Simulation summary

BaSc2S4 (barium scandium sulfide) (Pnma), free holes
functional: HSE06 with spin–orbit coupling
S (900 K, doping 1e+18 cm⁻³): 673 μV K⁻¹
S (900 K, doping 1e+19 cm⁻³): 475 μV K⁻¹
S (900 K, doping 1e+20 cm⁻³): 284 μV K⁻¹
S (900 K, doping 1e+21 cm⁻³): 124 μV K⁻¹